Calculated properties

| Crystal | Symmetry | Theory | Result |
|---|---|---|---|
| hexagonal Mg<sub>4</sub>NiIrIn<sub>2</sub> | P-6m2, No. 187 | r2SCAN | shear elastic modulus 29.9 GPa; E 80.0 GPa; Poisson's ratio ν 0.34; volumetric mass density 6.35 g/cm3; B 79.9 GPa; A<sub>U</sub> 0.58 |
| tetragonal PtCu<sub>5</sub>Au<sub>2</sub> | I4/mmm, No. 139 | r2SCAN | DOS at the Fermi level (SOC included) 0.28 per eV per atom |
| rhombohedral MgMnIn<sub>4</sub>S<sub>8</sub> | R3m, No. 160 | r2SCAN | splitting between the top valence band and the next same-spin band 0.35 eV |
| AgMoO₆Ti | P1, triclinic | r2SCAN | electron density-of-states effective mass 8.8 m_0; effective density of states in the conduction band at 300 K 6.6e+20 per cm³; energy of the next same-spin conduction band above the lowest conduction band 1.74 eV; hole effective mass 1.9 m_0; valence band DOS mass 2.5 m_0; effective density of states in the valence band at 300 K 1e+20 per cm³ |